Calculated properties

* Sr4CrTaO8 (space group No. 65), at 300 K: r2SCAN+U frequency below which heat is carried (50%) 65 cm-1, frequency below which heat is carried (90%) 349 cm-1
* CuNiFeF6 (space group No. 102): r2SCAN+U mean phonon frequency (Cu) 194 cm-1, mean phonon frequency (Ni) 232 cm-1, mean phonon frequency (Fe) 225 cm-1, mean phonon frequency (F) 284 cm-1
* Cu2MgSiSe4 (space group No. 121): r2SCAN rms displacement along one axis at 298 K (Cu) 0.134 Å, rms displacement along one axis at 298 K (Mg) 0.123 Å, rms displacement along one axis at 298 K (Si) 0.092 Å, rms displacement along one axis at 298 K (Se) 0.101 Å
* Sr3Ga2O6 (space group No. 139), at 600 K: r2SCAN lattice thermal conductivity 3.0 W/(m K), isotopically pure lattice thermal conductivity 3.0 W/(m K), lattice thermal conductivity in 100 nm grains 2.7 W/(m K), lattice thermal diffusivity 1.0 mm²/s, isochoric heat capacity 2.89 MJ/(m³ K), heat capacity weighted anharmonic linewidth percent of frequency 6.9